Calculated properties

Hf3 O8 Zr1 [I-42m] | DFT-PBEsol | energy of mixing from HfO2 and ZrO2 in the P42/nmc structure: 0.327 meV/atom